{"compound": "zircon (ZrSiO4)", "system": "Zn interstitial defect", "method": "DFT-r2SCAN", "QTAIM charge of the Zn atom with the defect in the +2 charge state [e]": 1.31, "QTAIM charge of the Zn atom with the defect in the +1 charge state [e]": 1.14, "QTAIM charge of the Zn atom with the defect in the 0 charge state [e]": 0.48}